{"compound": "a-Si3N4 slab terminated by NH2 (4.3 nm⁻²) and NH (4.3 nm⁻²)", "system": "reaction C5H7O2* + H2O → Hacac + OH* at a full inhibitor layer of acetylacetone (enol) (bound by Hacac + NH2* → C5H7O2* + NH3; 3.4 per nm²), 1.16 nm² cell, gas at 10 Pa", "method": "transition-state theory on optB88-vdW//r2SCAN+rVV10", "remark": "r2SCAN+rVV10 missed its lab check on layers' densities and losses; its edge-sharing tetrahedra may be unusually reactive; one patch of a glass that a learned potential made; the slab has a lower form", "Arrhenius activation energy for product desorption into the gas phase at 250 °C [eV]": 0.70, "log10 of the desorption rate constant of the gaseous product in s⁻¹ at 250 °C": 11.0}
{"compound": "H2 adsorbed on Ru(0001) with an O precoverage of 11.8 nm⁻²", "system": "1.02 nm² cell", "method": "optB88-vdW//rev-vdW-DF2", "remark": "a rough estimate, and no saddle", "E_barrier for adlayer penetration, from the gas phase [eV]": 0.29}
{"compound": "amorphous Ga-Zn oxide (Ga:Zn = 1:5)", "system": "Zn atom (with a share of the trapped electrons; neighbours O at 1.95, 1.98 and 2.08 Å; nearest metal Ga at 2.40 Å; 4.55 Å from the defect) at interstitial H (charge -1; as a hydroxyl; nearest metals Zn at 2.2 Å, Ga at 2.3 Å, Zn at 2.5 Å, Zn at 2.6 Å and Zn at 2.7 Å)", "method": "r2SCAN meta-GGA", "remark": "a learned potential made the glass; metals trap two of the electrons, and in HSE06 such forms are almost never as stable as charge +1; includes a lasting rearrangement of the glass", "sphere-projected s population difference for the same atom (defective minus defect-free)": 0.08}
{"compound": "lone Zr adatom on a suspended 1H-MoS2 sheet, one layer thick, where the three S columns around one ring are vacant", "method": "HSE06+rVV10 on r2SCAN+rVV10 geometries", "remark": "not checked against measurements; assumes that the spin changes freely; leaving the opening costs more", "out-of-plane migration barrier through the layer from the landing site [eV]": 2.27}
{"compound": "the gas-phase reaction Hf(CH3O)(MeCp)2(CH3) + Si(NH2)4 → Hf(NHSi(NH2)3)(CH3O)(MeCp)(CH3) + MeCpH", "system": "second reactant: a molecular model of an amino group; surface modeled: silicon nitride; MeCpH: 1-methylcyclopentadiene", "method": "ωB97X-D3(BJ)", "R_Hf–C (reacting bond in reactant 1) [Å]": 2.50, "Mayer bond order in reactant 1 of the Hf–C bond involved in the reaction": 1.63, "atomic charge of Hf in the first reactant from Hirshfeld population analysis [e]": 0.56, "H–N interatomic distance for the bond undergoing reaction in the second reactant [Å]": 1.01, "Mayer bond order (MBO) of the reactive H–N bond in the second reactant": 0.95}
{"compound": "single Ru atom on freestanding monolayer 1H-MoSe2 with one Mo and its six coordinating Se atoms removed", "system": "where it lands", "method": "r2SCAN+rVV10", "remark": "this method missed its lab check", "absolute out-of-plane displacement from the sheet mid-plane [Å]": 0.41}
{"compound": "SiBrCH3 adsorbed on Si-terminated C49-TiSi2(021) (axes a < c < b)", "method": "optB88-vdW//rev-vdW-DF2", "remark": "the same calculation in rev-vdW-DF2 missed its lab check; some starts fell apart, so it may be short-lived", "energy of formation from CH4(g), SiH4(g), HBr(g) and H2(g) [eV]": -1.37}
{"compound": "aqueous conversion of [Ga(CH3N5)(OH)2(H2O)3]⁺ (octahedral, singlet, ligand bound by 1 ring N, protonated at ring N) to [Ga(CH2N5)(OH)(H2O)4]⁺ (octahedral, singlet, ligand bound by 1 ring N)", "system": "balanced by liquid water; ligand, in any protonation state: 5-aminotetrazolate", "method": "r2SCAN-D4/SMD//B3LYP-D4 with no outer waters", "remark": "not checked against measurements", "ΔG⦵ at 25 °C [kJ mol⁻¹]": 4.2}
{"compound": "amorphous indium zinc oxide with an atomic In:Zn ratio of 2:1", "system": "O atom (bonded to 3 In and 1 Zn; 3.05 Å from the defect) at an O vacancy holding one H (charge -1; as H on metal; the missing O was bonded to 3 In and 1 Zn; nearest metals Zn at 1.8 Å, In at 1.8 Å, In at 2.2 Å, Zn at 2.9 Å and In at 3.2 Å)", "method": "HSE06 on r2SCAN geometries", "remark": "such values missed their lab check; a learned potential made the glass; it may ionize in a larger cell; metals trap two of the electrons, and in HSE06 such forms are almost never as stable as charge +1; the sign means little, as η is near 1", "¹⁷O NMR quadrupolar coupling parameter C_Q [MHz]": 2.15}
{"compound": "excess Mo atom dissolved in P-doped SiO2 glass with P:Si of 1:8", "system": "mean over cells' lowest sites", "method": "HSE06 on r2SCAN geometries", "remark": "not checked against measurements; the glass is a bond-switching model", "(+2/+3) thermodynamic transition level above the valence band edge [eV]": 1.37}
{"compound": "B1 MgO", "system": "Be-on-Mg substitution (Be(Mg))", "method": "r2SCAN with HSE06 band edges + a polaron self-interaction correction", "remark": "the host's gap may be too narrow", "(0/+1) thermodynamic transition level above the valence band edge [eV]": 0.96, "donor ionization energy (0/+1) [eV]": 5.58}
{"compound": "gas-phase dissociation BMe2Br⁻ → BMe2 + Br⁻", "method": "ωB97M-V//ωB97X-D3(BJ)", "remark": "not checked against measurements; the ion is at best metastable", "energy change on dissociation at 0 K [eV]": 1.02}
{"compound": "thermal ALD of IrAl on Al/Ir-terminated IrAl(110) from Ir(acac)(CO)2, then Al(CH3CH(CH2)CH3)3", "system": "doses: 10 Pa for 2 s then 100 Pa for 10 s, with 5 s purges, acac: acetylacetonate", "method": "a mean-field microkinetic model on RPBE//rev-vdW-DF2 (worse than guessing on published processes)", "remark": "this model missed its lab check; growth from the precursor alone may be false; the model has no sink for the precursor's carbon, so any that stays limits growth; no growth of IrAl, with solid Al2O3 favoured; that may be false, as this functional puts deposition too far uphill", "net Al GPC at 100 °C [atoms/nm²]": 0.00, "net Ir GPC at 100 °C [atoms/nm²]": 0.00, "net Al GPC at 300 °C [atoms/nm²]": 0.00, "net Ir GPC at 300 °C [atoms/nm²]": 0.00, "net Al GPC at 400 °C [atoms/nm²]": 0.00, "net Ir GPC at 400 °C [atoms/nm²]": 0.00}
{"compound": "Co", "space_group": "#194", "system": "(01-14) facet, unreconstructed, vicinal to (0001)", "method": "LDA on rescaled PBEsol geometries", "remark": "not checked against measurements", "surface energy σ [J m-2]": 3.22, "experimental value": "Co (Fm-3m): mean surface energy = 2.282 J/m² (high temperature, near melting point)"}
{"compound": "ScZn12", "space_group": "#139", "system": "r2SCAN structure", "method": "r2SCAN meta-GGA", "ρλ along the a axis at constant λ [×10⁻¹⁶ Ω m²]": 19.8, "product of bulk resistivity and electron mean free path for current along c, with constant mean free path [×10⁻¹⁶ Ω m²]": 10.9, "ρ×λ figure of merit (constant mean free path, from the isotropic average of the conductivity tensor) [×10⁻¹⁶ Ω m²]": 15.5}
{"compound": "ZnTe", "space_group": "F-43m", "system": "interstitial Si", "method": "DD-RSH-CAM", "remark": "a lower state may be missing; spin-orbit coupling matters here, and is left out; the guest may have taken a host atom's site; this method missed its lab check", "(-2/0) thermodynamic transition level above the valence band edge [eV]": 2.01, "(-2/0) thermodynamic transition level below the conduction band edge [eV]": 0.79}
{"compound": "TiN(111) with a full monolayer of O at the next-layer N lattice sites and 1/3 ML H bonded to O", "system": "reaction O-H* + MoCp2H2 → O-MoH(C5H5)2* + H2 (MoCp2H2 = bis(cyclopentadienyl)dihydridomolybdenum), 0.93 nm² cell", "method": "optB88-vdW//r2SCAN+rVV10", "remark": "r2SCAN+rVV10 missed its lab check on barriers; from a constrained structure, not a true saddle", "Ea from the adsorbed state [eV]": 1.06, "transition-state energy referenced to the reactants at infinite separation [eV]": -0.12}
{"compound": "single V atom on free-standing graphene with an O-doped divacancy (4 rim C atoms replaced by O)", "method": "r2SCAN+rVV10", "remark": "not checked against measurements; leaving the opening costs more", "out-of-plane migration barrier through the layer from the landing site [eV]": 0.05, "cross-layer diffusion barrier from the global-minimum site [eV]": 1.06}
{"compound": "the reaction CCHC* → CCC* + H* on Si-terminated TiSi(210) (axes b < c < a)", "method": "rev-vdW-DF2", "d(C–H) at the transition state for the bond being cleaved [Å]": 1.52, "absolute value of the transition-state imaginary frequency, frozen slab [cm^-1]": 1226, "net adsorbate charge at the transition state from Bader analysis [e]": -2.44, "ZPE correction to the forward barrier [eV]": -0.16}
{"compound": "bare RuAl(110)", "system": "Cl atom (bonded to Zr, and to Ru of the surface; one of 4 alike) of intact adsorbed ZrCl4, coverage 1.00 per nm²", "method": "r2SCAN ΔSCF on r2SCAN+rVV10 geometries", "remark": "its lab check passed, but had no case like this", "binding energy Eb of the chlorine 2p3/2 level with respect to the Fermi energy after calibration to one experimental line [eV]": 198.50}
{"compound": "CH3-Si(111) (every atop Si site bearing one CH3)", "system": "etch step (*Si)3Si(CH3) + H2O(g) → (*Si)2Si(CH3)(OH) + *SiH (H2O breaking the Si-Si back bond), 1.15 nm² cell", "method": "transition-state theory on rev-vdW-DF2//r2SCAN+rVV10", "remark": "r2SCAN+rVV10 missed its lab check on barriers", "log₁₀ of the barrier-crossing rate (s⁻¹ per free site) from the gas phase at 25 °C and 1 Torr": -40.4, "log₁₀ of the barrier-crossing rate (s⁻¹ per free site) from the gas phase at 250 °C and 1 Torr": -22.3, "log₁₀ of the barrier-crossing rate (s⁻¹ per free site) from the gas phase at 600 °C and 1 Torr": -12.5, "log₁₀ of the surface reaction rate constant k (s⁻¹) from the adsorbed state at 25 °C": -33.8}
{"compound": "gas-phase reaction cyclo[CHCHCHCHCHCHCHCH] → cyclo[CCHCHCCHCHCHCH] + H2", "method": "CCSD(T)//PBE0-D3(BJ)", "remark": "not checked against measurements", "enthalpy change for the reaction at 298 K [kJ mol⁻¹]": 282.4}
{"compound": "amorphous indium gallium zinc oxide with an atomic ratio of In:Ga:Zn = 1:4:1", "system": "O atom (of a hydroxyl; neighbours Ga at 2.01 Å (which has 5 O), Ga at 2.12 Å (6 O), In at 2.26 Å (5 O); H at 0.989 Å; 0.99 Å from the defect) at interstitial H (charge +1; as a hydroxyl; nearest metals Ga at 2.4 Å, Ga at 2.5 Å, Ga at 2.6 Å, Ga at 2.6 Å and In at 2.7 Å)", "method": "r2SCAN meta-GGA", "remark": "not checked against measurements; a learned potential made the glass; without the cell's charged background, about 0.2 eV higher per unit of positive charge; with the core hole its sign may differ", "initial-state O 1s core-level shift (CLS) from the mean O binding energy in the defect-free film [eV]": 1.14, "ΔEB(O 1s, initial state) with respect to the same site in the defect-free cell [eV]": 1.50}
{"compound": "loss of one H atom from adsorbed CH3OH to the Mo(110) surface, leaving CH2OH* and H*, at a bromine precoverage of 6.2 atoms per nm²", "system": "1.12 nm² cell", "method": "rev-vdW-DF2", "remark": "this method missed its lab check on clean surfaces' barriers; any barrier to entering the layer is left out", "transition-state energy relative to the gas-phase reactant [eV]": 0.20}
{"compound": "fluorinated monoclinic ZrO2(-111), with 18.0 F per nm²", "system": "ligand transfer F* + Si(CH3)4 → CH3* + SiF(CH3)3, which hands CH3 to a top Zr atom (originally bonded to 5 F and 3 O), 1.33 nm² cell", "method": "rev-vdW-DF2//r2SCAN+rVV10", "remark": "not checked against measurements; other bonds change too; the starting site has a lower form; the surface is metastable, as it has a lower form", "energy of the adsorbed products relative to the separated reactants, before desorption [eV]": 0.44}
{"compound": "gas-phase reaction WHCl4 → WCl3 + HCl", "method": "CCSD(T)//PBE0-D3(BJ)", "remark": "not checked against measurements; a large T1 diagnostic; the program warned about an electronic state; the products need a change of spin", "single-step enthalpy barrier at 298 K [kJ mol⁻¹]": 180.3}
{"compound": "the reactant complex of the gas-phase abstraction Ru(CH2CHCHCH2)(PhEt) + CH3 → Ru(cyclo[C(CH2CH2)CHCHCHCHCH])(CH2CHCHCH2) + CH4", "system": "doublet; PhEt: ethylbenzene", "method": "PBE0-D3(BJ)//ωB97X-D3(BJ)", "remark": "not checked against measurements", "relative enthalpy at 298 K (vs. separated reactants) [kJ mol⁻¹]": -3.1}
{"compound": "an extra Al atom in amorphous Al3O3N", "system": "mean over cells' lowest sites", "method": "DD-PBE0 on r2SCAN geometries", "remark": "not checked against measurements; a learned potential made the glass; a charge between them is left out, as it didn't stay on the guest", "(+1/+3) thermodynamic transition level above the valence band edge [eV]": 3.82}
{"compound": "amorphous indium zinc oxide with an atomic In:Zn ratio of 5:1", "system": "O atom (bonded to 4 In; 3.67 Å from the defect) at interstitial H (charge -1; as a hydroxyl; nearest metals In at 2.5 Å, In at 2.6 Å, In at 2.6 Å, In at 2.7 Å and In at 3.0 Å)", "method": "LAK on r2SCAN geometries", "remark": "such values missed their lab check; a learned potential made the glass; it may ionize in a larger cell; metals trap two of the electrons, and in HSE06 such forms are almost never as stable as charge +1; includes a lasting rearrangement of the glass", "¹⁷O NMR quadrupolar coupling parameter C_Q [MHz]": -2.02}
{"compound": "monoclinic HfO2(-111) hydroxylated to 2.3 bridged and 2.3 terminal OH groups/nm²", "system": "surface O atom (bonded to 2 H and Hf; donating an H bond to O; 0.4 Å above the adsorbate-free surface's top heavy atom) beside reacted acetic acid (split into C2H3O2 (on Hf) and H (on O)), coverage 0.76 per nm²", "method": "r2SCAN+rVV10", "remark": "other products may be lower", "shortest O–H bond [Å]": 0.97, "largest bonded O–H distance [Å]": 1.01, "internuclear distance of the oxygen-hafnium bond [Å]": 2.28, "d(H···O) of the donated H-bond [Å]": 1.65}
{"compound": "zinc-blende AlAs", "system": "F at an interstitial site (F(i)), in the lowest form on its migration path", "method": "HSE06 hybrid DFT", "remark": "not checked against measurements", "lowest principal value of the elastic dipole tensor for q = -1, EF = E_VBM (positive = expansive) [eV]": 0.1, "middle eigenvalue of the elastic dipole tensor, charge state -1, EF at the valence band maximum (positive for lattice expansion) [eV]": 2.8, "largest principal value of the elastic dipole tensor in charge state -1 with the Fermi level at the VBM (positive for lattice expansion) [eV]": 3.7}
{"compound": "α-cristobalite SiO2(101) with 2.4 OSiMe3 and 2.4 OH per nm²", "system": "Al atom (bonded to 3 C, and to O of the surface) of intact adsorbed AlEt3, coverage 0.61 per nm²", "method": "r2SCAN on r2SCAN+rVV10 geometries", "remark": "one of several forms of this termination", "ground-state partial charge on Al from Bader analysis [e]": 2.29, "net Bader charge of the core-ionized aluminum atom, core-hole charge included [e]": 2.36, "core-hole-induced increase in the adsorbate's Bader electron count (overestimates CT)": 0.16}